First-principles data

α-cristobalite SiO2(101) slab with single (Q3) silanols at a coverage of 4.9 nm⁻², C atom (in C2H7AlN; bonded to 2 H, C and Al) of the adsorbed product of the step O-AlEt2* + NH3 → O-AlEt(NH2)* + C2H6 (earlier: AlEt3 monomer binds at O-H and loses Et as C2H6), adsorption density 0.61 nm⁻² | PBEsol ΔSCF on r2SCAN+rVV10 geometries (remark: its lab check passed, but had no case like this; the product may have lower forms) | EB(C 1s) (adsorbate-free surface E_vac = 0, calibrated to one experimental line) 289.11 eV
clean RuAl(110), C atom (in C6H15O3Si; bonded to 3 H and C; one of 3 alike) of reacted Si(OEt)4 (split into C6H15O3Si (on Al and Ru) and C2H5O (on Al and Ru)), adsorption density 1.00 nm⁻² | r2SCAN ΔSCF on r2SCAN+rVV10 geometries (remark: its lab check passed, but had no case like this; other products may be lower) | Fermi-referenced C 1s XPS binding energy calibrated to a single measured peak 284.97 eV
clean anatase TiO2(101) surface, C atom (in C6H18HfN3; bonded to 3 H and N; one of 6 alike) of the adsorbed product of the step Hf(NMe2)4 → Hf(NMe2)3* + NMe2*, adsorption density 0.86 nm⁻² | r2SCAN ΔSCF on r2SCAN+rVV10 geometries (remark: its lab check passed, but had no case like this; the product may have lower forms) | EB(C 1s) (adsorbate-free surface E_vac = 0, calibrated to one experimental line) 290.72 eV
bare Ru(0001), C atom (in C6H6N; bonded to H and 2 C, and to Ru of the surface; C-C 1.43 to 1.44 Å, C-surface Ru 2.17 Å; one of 3 alike) of the adsorbed product of the step aniline → NHPh* + H* (aniline dissociates at a bond to H), coverage 0.99 per nm² | PBEsol ΔSCF on r2SCAN+rVV10 geometries (remark: its lab check passed, but had no case like this; the product may have lower forms) | Fermi-referenced C 1s XPS binding energy calibrated to a single measured peak 284.28 eV
bare Mo(110), C atom (bonded to H and 2 C; one of 2 alike) of intact adsorbed RuCp2, coverage 0.89 per nm² | PBEsol ΔSCF on r2SCAN+rVV10 geometries (remark: its lab check passed, but had no case like this; partly dissociated, with a bond stretched by over 18%) | Fermi-referenced C 1s XPS binding energy calibrated to a single measured peak 284.00 eV
clean TiN(100), C atom (bonded to 3 H and C; one of 2 alike) of intact adsorbed acetone, adsorption density 0.86 nm⁻² | RPBE ΔSCF on r2SCAN+rVV10 geometries (remark: its lab check passed, but had no case like this; the hole is probably overscreened in this small cell) | Fermi-referenced C 1s XPS binding energy calibrated to a single measured peak 284.90 eV
bare NiSi (010) substrate (Pnma axes, b < a, c), C atom (in C5MoO5; bonded to O and Mo; one of 5 alike) of reacted Mo(CO)6 (split into C5MoO5 (on Ni and Si) and CO (on Ni)), adsorption density 0.89 nm⁻² | RPBE ΔSCF on r2SCAN+rVV10 geometries (remark: its lab check passed, but had no case like this; the thin slab distorts; the surface is metastable, as it has a lower form; other products may be lower) | Fermi-referenced C 1s XPS binding energy calibrated to a single measured peak 285.99 eV
p(2×2) asymmetric-dimer reconstruction of clean Si(100), C atom (bonded to 3 H and N; one of 2 alike) of intact adsorbed HNMe2, adsorption density 0.85 nm⁻² | PBEsol ΔSCF on r2SCAN+rVV10 geometries | EB(C 1s) (adsorbate-free surface E_vac = 0, calibrated to one experimental line) 291.39 eV